First-principles data

DFT-r2SCAN gives an ordered alloy with Sn on 1 of 8 Si sites in silicon (space group Fd-3m, No. 227) (Si7Sn (P-43m), uncharged cell, pure shear stress on (111) along [11-2], other stresses zero) a shortest interatomic distance d(Si–Sn) at the highest stress for pairs that were neighbours before straining of 2.53 Å, a d_max(Si–Sn) at peak stress over pairs that are neighbors at zero strain of 2.61 Å, a min. Si-Si distance at max. stress (neighbors defined at zero strain) of 2.34 Å and a max. Si-Si interatomic distance at max. stress (zero-strain neighbor list) of 2.44 Å.